Calculated properties

crystal & system & method & remark & result \\
\hline
amorphous InZnO_x (In/Zn = 1/3) & O atom (bonded to 2 In and 2 Zn; 2.96 Å from the defect) at interstitial H (charge -1; as H on metal; nearest metals Zn at 1.6 Å, Zn at 1.9 Å, In at 2.9 Å, Zn at 3.0 Å and Zn at 3.0 Å) & LAK on r2SCAN geometries & such values missed their lab check; a learned potential made the glass; usually not the lowest form at this charge & nuclear quadrupole coupling constant C_Q of ¹⁷O -1.92 MHz \\
amorphous InZnO_x (In/Zn = 1/1) & O atom (bonded to 2 In and 2 Zn; 2.95 Å from the defect) at an O vacancy holding one H (charge +1; as H on metal; the missing O was bonded to 2 In and 1 Zn; nearest metals Zn at 1.9 Å, In at 1.9 Å, In at 2.1 Å, Zn at 3.4 Å and Zn at 3.5 Å) & r2SCAN & such values missed their lab check; a learned potential made the glass & nuclear quadrupole coupling constant C_Q of ¹⁷O 1.50 MHz; η_Q 0.51 \\
amorphous InGaZnO₄ cooled from the melt at 3 K/ps & O atom (bonded to 1 Ga and 3 Zn at 1.89 to 2.06 Å), non-defective cell, melt-quench realization 1 & HSE06 on r2SCAN geometries & such values missed their lab check; a learned potential made the glass; the sign means little, as η is near 1 & nuclear quadrupole coupling constant C_Q of ¹⁷O 2.30 MHz \\
amorphous In-Ga-Zn oxide (In:Ga:Zn = 1:1:4) & O atom (bonded to 2 Ga and 1 Zn; 3.65 Å from the defect) at interstitial H (charge -1; as H on metal; nearest metals Ga at 1.5 Å, In at 2.3 Å, Zn at 2.5 Å, Zn at 2.5 Å and Zn at 3.1 Å) & LAK on r2SCAN geometries & such values missed their lab check; a learned potential made the glass; usually not the lowest form at this charge; includes a lasting rearrangement of the glass & nuclear quadrupole coupling constant C_Q of ¹⁷O 4.99 MHz \\
amorphous In-Ga oxide (In:Ga = 1:5) & O atom (bonded to 1 In and 2 Ga at 1.86 to 2.25 Å), defect-free, quenched sample 1 & r2SCAN with semicore states & such values missed their lab check; a learned potential made the glass & nuclear quadrupole coupling constant C_Q of ¹⁷O 4.02 MHz \\
am-In₂O₃ & O atom (bonded to 4 In at 2.15 to 2.41 Å), non-defective cell, melt-quench realization 2 & r2SCAN & such values missed their lab check; a learned potential made the glass & nuclear quadrupole coupling constant C_Q of ¹⁷O -1.87 MHz; η_Q 0.60 \\
amorphous Ga2O3 & O atom (bonded to 3 Ga at 1.81 to 2.05 Å), defect-free, quenched sample 1 & r2SCAN with semicore states & such values missed their lab check; a learned potential made the glass & nuclear quadrupole coupling constant C_Q of ¹⁷O 5.28 MHz \\
amorphous In-Ga-Zn oxide (In:Ga:Zn = 2:2:1) & O atom (bonded to 1 In and 2 Ga at 1.80 to 2.25 Å), defect-free, quenched sample 3 & r2SCAN & such values missed their lab check; a learned potential made the glass & nuclear quadrupole coupling constant C_Q of ¹⁷O 4.43 MHz; η_Q 0.49 \\
amorphous In-Ga-Zn oxide (In:Ga:Zn = 3:1:1) & O atom (bonded to 2 In and 3 Zn; to 2 In and 2 Zn without the defect; 2.66 Å from the defect) at interstitial H (charge -1; as H on metal; nearest metals In at 1.8 Å, Zn at 1.9 Å, Ga at 2.7 Å, In at 2.9 Å and In at 3.3 Å) & LAK on r2SCAN geometries & such values missed their lab check; a learned potential made the glass; usually not the lowest form at this charge & nuclear quadrupole coupling constant C_Q of ¹⁷O 2.42 MHz \\
amorphous InGaO_x (In/Ga = 3/1) & O atom (neighbours Ga at 1.83 Å (which has 4 O), In at 2.10 Å (5 O), In at 2.13 Å (5 O); 3.0 Å from the defect) at an O vacancy holding one H (charge +1; as H on metal; the missing O was bonded to 3 In and 1 Ga; nearest metals Ga at 1.7 Å, In at 2.2 Å, In at 2.5 Å, Ga at 3.3 Å and In at 3.4 Å) & LAK on r2SCAN geometries & such values missed their lab check; a learned potential made the glass & nuclear quadrupole coupling constant C_Q of ¹⁷O 4.34 MHz; η_Q 0.33 \\
amorphous multicomponent oxide with In, Ga and Zn cations in a mole ratio of 2:1:1 & O atom (bonded to 2 In and 1 Ga; 3.85 Å from the defect) at an O vacancy (charge 0; the missing O was bonded to 1 Ga and 2 Zn; nearest metals Ga at 1.6 Å, Zn at 1.6 Å, Zn at 2.8 Å, Zn at 3.0 Å and Zn at 3.3 Å) & LAK on r2SCAN geometries & such values missed their lab check; a learned potential made the glass & nuclear quadrupole coupling constant C_Q of ¹⁷O 4.66 MHz \\
amorphous multicomponent oxide with In, Ga and Zn cations in a mole ratio of 5:1:3 & O atom (bonded to 3 In; 3.47 Å from the defect) at an O vacancy (charge 0; the missing O was bonded to 3 In; nearest metals In at 2.0 Å, Zn at 2.2 Å, In at 2.4 Å, In at 2.5 Å and In at 2.9 Å) & r2SCAN & such values missed their lab check; a learned potential made the glass; the structure isn't a minimum in HSE06; it may ionize in a larger cell & nuclear quadrupole coupling constant C_Q of ¹⁷O 4.61 MHz; η_Q 0.25 \\
amorphous In-Ga-Zn oxide (In:Ga:Zn = 1:3:6) & O atom (bonded to 1 Ga and 3 Zn; 3.74 Å from the defect) at interstitial H (charge +1; as a hydroxyl; nearest metals Ga at 2.3 Å, Zn at 2.5 Å, In at 2.6 Å, In at 2.9 Å and Ga at 2.9 Å) & LAK on r2SCAN geometries & such values missed their lab check; a learned potential made the glass; the sign means little, as η is near 1 & nuclear quadrupole coupling constant C_Q of ¹⁷O 1.82 MHz \\
amorphous In-Ga-Zn oxide (In:Ga:Zn = 1:4:1) & O atom (bonded to 1 In and 3 Ga; to 1 In and 2 Ga without the defect; 2.84 Å from the defect) at interstitial H (charge -1; as H on metal; nearest metals Ga at 1.6 Å, Ga at 1.7 Å, Ga at 2.9 Å, Ga at 3.1 Å and Ga at 3.2 Å) & r2SCAN & such values missed their lab check; a learned potential made the glass; usually not the lowest form at this charge & nuclear quadrupole coupling constant C_Q of ¹⁷O 2.27 MHz; η_Q 0.75 \\
amorphous In-Ga-Zn oxide (In:Ga:Zn = 3:1:2) & O atom (bonded to 4 In at 2.13 to 2.39 Å), defect-free, quenched sample 1 & r2SCAN & such values missed their lab check; a learned potential made the glass & nuclear quadrupole coupling constant C_Q of ¹⁷O -2.12 MHz; η_Q 0.38 \\
amorphous In-Ga-Zn oxide (In:Ga:Zn = 1:2:1) & O atom (bonded to 2 Ga and 1 Zn; 2.75 Å from the defect) at interstitial H (charge +1; as a hydroxyl; nearest metals Zn at 2.5 Å, Zn at 2.5 Å, Zn at 2.5 Å, Ga at 3.2 Å and Ga at 3.2 Å) & LAK on r2SCAN geometries & such values missed their lab check; a learned potential made the glass & nuclear quadrupole coupling constant C_Q of ¹⁷O 4.70 MHz \\
amorphous In-Ga-Zn oxide (In:Ga:Zn = 2:1:2) & O atom (bonded to 2 In and 1 Ga; to 2 In, 1 Ga and 1 Zn without the defect; 2.80 Å from the defect) at an O vacancy holding two H (charge 0; as two H on metals; the missing O was bonded to 3 In and 1 Ga; nearest metals Ga at 1.9 Å, In at 2.3 Å, In at 2.6 Å, In at 2.6 Å and Ga at 3.3 Å) & HSE06 on r2SCAN geometries & such values missed their lab check; a learned potential made the glass & nuclear quadrupole coupling constant C_Q of ¹⁷O 3.59 MHz \\
amorphous In-Ga-Zn oxide (In:Ga:Zn = 4:2:3) & O atom (bonded to 1 In, 1 Ga and 2 Zn at 1.85 to 2.33 Å), defect-free, quenched sample 3 & LAK on r2SCAN geometries & such values missed their lab check; a learned potential made the glass & nuclear quadrupole coupling constant C_Q of ¹⁷O 1.90 MHz \\
amorphous In-Ga oxide (In:Ga = 2:1) & O atom (bonded to 3 In and 1 Ga at 1.88 to 2.50 Å), defect-free, quenched sample 2 & HSE06 on r2SCAN geometries & such values missed their lab check; a learned potential made the glass & nuclear quadrupole coupling constant C_Q of ¹⁷O -1.74 MHz \\
amorphous multicomponent oxide with In, Ga and Zn cations in a mole ratio of 2:1:3 & O atom (bonded to 1 In and 3 Zn; 3.25 Å from the defect) at an O vacancy holding two H (charge +2; as one H on metal and a hydroxyl; the missing O was bonded to 1 In and 2 Zn; nearest metals Zn at 1.9 Å, In at 2.2 Å, Zn at 2.4 Å, In at 3.1 Å and Zn at 3.6 Å) & r2SCAN & such values missed their lab check; a learned potential made the glass & nuclear quadrupole coupling constant C_Q of ¹⁷O 3.41 MHz; η_Q 0.38 \\
amorphous multicomponent oxide with In, Ga and Zn cations in a mole ratio of 5:1:6 & O atom (bonded to 1 In, 1 Ga and 2 Zn; 2.49 Å from the defect) at interstitial H (charge -1; as H on metal; nearest metals Zn at 1.7 Å, Zn at 1.8 Å, In at 2.6 Å, In at 2.9 Å and Ga at 3.0 Å) & LAK on r2SCAN geometries & such values missed their lab check; a learned potential made the glass; usually not the lowest form at this charge & nuclear quadrupole coupling constant C_Q of ¹⁷O -2.56 MHz \\
amorphous multicomponent oxide with In, Ga and Zn cations in a mole ratio of 1:3:2 & O atom (of a hydroxyl; neighbours Ga at 2.05 Å (which has 5 O), Zn at 2.09 Å (4 O), Zn at 2.30 Å (5 O); H at 0.971 Å; 0.97 Å from the defect) at interstitial H (charge -1; as a hydroxyl; nearest metals Zn at 2.4 Å, Zn at 2.5 Å, Ga at 2.5 Å, Zn at 2.8 Å and In at 3.1 Å) & r2SCAN & such values missed their lab check; a learned potential made the glass; metals trap two of the electrons, and in HSE06 such forms are almost never as stable as charge +1; includes a lasting rearrangement of the glass & nuclear quadrupole coupling constant C_Q of ¹⁷O -5.98 MHz; η_Q 0.29 \\
amorphous multicomponent oxide with In, Ga and Zn cations in a mole ratio of 4:1:1 & O atom (bonded to 2 In and 1 Ga; 1.52 Å from the defect) at interstitial H (charge -1; as a hydroxyl; nearest metals In at 2.6 Å, In at 2.6 Å, Zn at 2.7 Å, In at 2.8 Å and In at 2.8 Å) & HSE06 on r2SCAN geometries & such values missed their lab check; a learned potential made the glass; metals trap two of the electrons, and in HSE06 such forms are almost never as stable as charge +1 & nuclear quadrupole coupling constant C_Q of ¹⁷O 3.78 MHz \\
amorphous InZnO_x (In/Zn = 1/5) & O atom (bonded to 3 In at 2.08 to 2.17 Å), non-defective cell, melt-quench realization 1 & r2SCAN with semicore states & such values missed their lab check; a learned potential made the glass & nuclear quadrupole coupling constant C_Q of ¹⁷O 3.38 MHz \\
amorphous multicomponent oxide with In, Ga and Zn cations in a mole ratio of 2:3:1 & O atom (bonded to 3 Ga; 3.95 Å from the defect) at interstitial H (charge -1; as a hydroxyl; nearest metals Zn at 2.4 Å, In at 2.5 Å, In at 2.5 Å, In at 2.6 Å and In at 2.9 Å) & HSE06 on r2SCAN geometries & such values missed their lab check; a learned potential made the glass; metals trap two of the electrons, and in HSE06 such forms are almost never as stable as charge +1; includes a lasting rearrangement of the glass & nuclear quadrupole coupling constant C_Q of ¹⁷O 6.64 MHz \\
amorphous GaZnO_x (Ga/Zn = 5/1) & O atom (bonded to 3 Ga and 1 Zn at 1.83 to 2.24 Å), non-defective cell, melt-quench realization 1 & HSE06 on r2SCAN geometries & such values missed their lab check; a learned potential made the glass; the sign means little, as η is near 1 & nuclear quadrupole coupling constant C_Q of ¹⁷O -4.20 MHz \\
amorphous Ga-Zn oxide (Ga:Zn = 1:5) & O atom (bonded to 1 Ga and 3 Zn; 3.18 Å from the defect) at an O vacancy (charge 0; the missing O was bonded to 4 Zn; nearest metals Zn at 1.4 Å, Zn at 1.9 Å, Zn at 1.9 Å, Ga at 3.3 Å and Zn at 3.5 Å) & LAK on r2SCAN geometries & such values missed their lab check; a learned potential made the glass & nuclear quadrupole coupling constant C_Q of ¹⁷O -2.47 MHz \\
amorphous InGaO_x (In/Ga = 1/1) & O atom (neighbours Ga at 1.95 Å (which has 3 O), In at 2.23 Å (6 O), In at 2.23 Å (6 O), In at 2.37 Å (6 O); 2.6 Å from the defect) at an O vacancy (charge 0; the missing O was bonded to 1 In and 2 Ga; nearest metals Ga at 1.7 Å, Ga at 1.7 Å, In at 2.5 Å, In at 2.9 Å and Ga at 3.2 Å) & r2SCAN & such values missed their lab check; a learned potential made the glass & nuclear quadrupole coupling constant C_Q of ¹⁷O -4.45 MHz; η_Q 0.39 \\
amorphous InZnO_x (In/Zn = 5/1) & O atom (bonded to 3 In and 1 Zn at 2.01 to 2.34 Å), non-defective cell, melt-quench realization 2 & r2SCAN & such values missed their lab check; a learned potential made the glass & nuclear quadrupole coupling constant C_Q of ¹⁷O 1.98 MHz; η_Q 0.32 \\